DFT results

* clean (111) surface of iridium, surface Ir atom (bonded to 9 Ir, and to Cl and W of the adsorbate; 0.1 Å above the adsorbate-free surface's top heavy atom; one of 2 alike) beside the adsorbed product of the step WCl4* → WCl3* + Cl* (earlier: WCl5 dissociates at its bond to Cl), adsorption density 0.98 nm⁻²: r2SCAN ΔSCF on r2SCAN+rVV10 geometries (remark: its lab check passed, but had no case like this; the product may have lower forms) Ir 4f7/2 binding energy (referenced to the Fermi level, calibrated to one measured line) 60.52 eV, Ir 4f7/2 CLS relative to the substrate component -0.29 eV, initial-state Ir 4f7/2 chemical shift referenced to the substrate signal -0.33 eV, Ir 4f7/2 XPS shift due to final-state effects, measured from the substrate's own peak 0.04 eV
* α-cristobalite SiO2(101) with 4.9 single silanols per nm², Ir atom (in a molecule with no bond to the surface; bonded to 9 C) of intact adsorbed (1,3-cyclohexadiene)(methylcyclopentadienyl)iridium, coverage 0.61 per nm²: HSE06 ΔSCF on r2SCAN+rVV10 geometries (remark: its lab check passed, but had no case like this; its calibration, in a metal, may not carry over; less sure for a transition metal in a compound) Ir 4f7/2 binding energy (referenced to the vacuum level of the adsorbate-free surface, calibrated to one measured line) 66.44 eV